When one impact of a neutral 25 eV He atom on fluorinated monoclinic HfO2(-111), with 18.3 F per nm² (incident along the normal, on a line that passes 1.14 Å from F 1.0 Å above the top and 1.30 Å from Hf 0.5 Å below the top, slab at 0 K) is calculated with r2SCAN molecular dynamics (remark: not checked against measurements; the slab is thin for this impact; one trajectory, not a mean), the z_top − z_He for the He that stays, relaxed, with z_top the host's highest atom is 5.1 Å, the distance from the He that stays to the nearest F atom (after relaxing) is 1.86 Å, the number of slab bonds broken and not re-formed between the remaining atoms after relaxation is 1 and the number of bonds formed in the slab between the remaining atoms after relaxation is 0.00.